Computed values

Formula  Space group  Functional  Calculated least direct gap [eV]
Cs2PdI3Cl3  R3m  HSE06 hybrid DFT  1.20